Calculated properties

Compound; Space group; System; Theory; Remark; Result
α-quartz SiO2; -; B at the Si position paired with interstitial Cu; HSE06; "the host may rearrange around B_Si–Cu_i(-2); the host may rearrange around Cu_i(-1)"; E_bind (B_Si′ + Cu_i′ ⇌ (B_Si-Cu_i)′′, energy cost of separating the pair) 0.03 eV
GaAlF6; R-3; F vacancy; r²SCAN with HSE06 band edges; -; "(1+/0) defect level above the top of the valence band 6.52 eV; (1+/0) defect level below the bottom of the conduction band 2.41 eV; (0/1-) defect level above the top of the valence band 6.52 eV; (0/1-) defect level below the bottom of the conduction band 2.41 eV"